Simulation summary

[HSE06@PBE] InBAsP in Pmn21, (100) surface, 7.4 Å film: theoretical E_g (direct) = 1.899 eV
[DFT-PBEsol] Cu3TaSeS3 in R3m: bulk modulus B = 44 GPa
[DFT-PBEsol] anti-Ruddlesden–Popper Ca4Bi2O(100), 9.4 Å thin film: ionisation energy = 3.06 eV
[HSE03] Li2Te (dilithium telluride), (111)-oriented film, approx. thickness 11 Å, In instead of the outermost Li: ionisation energy = 4.70 eV
[DFT-PBEsol] MgZnSi2N4 in P2/m: theoretical band gap E_g = 2.39 eV
[DFT-PBE] SrCaH4(100) in Pmn21, 3.7 Å thin film: height difference between the highest and lowest nuclei in the film = 2.557 Å, closest atom–atom distance = 2.231 Å
[DFT (LDA)] Li7TaO6 in R3, Ni dopant on a Li site (site 3 of 3), 14.3% Ni substitution: total magnetization of the cell = 1 μ_B, maximum site-projected spin moment = 0.889 μ_B
[DFT-PBE] TaTiSi2 in Cmmm: density of electronic states g(E) within roughly 0.2 eV on either side of the Fermi level = 0.543 states/eV per atom